Computed values

HISS + one-dimensional multiphonon theory with HSE06 coupling run on alpha-Al2O3 (R-3c), Co on Al's site, net spin 2 μB at charge 0 and 3 μB at charge -1, in a metastable form at charge 0 (remark: a lower electronic state was found; from an extrapolated curve; other routes probably dominate; such values missed their lab check badly, and real capture can be far faster) finished: hole capture cross section by direct multiphonon emission at 300 K for the defect in charge state -1 = 1.1e-19 cm²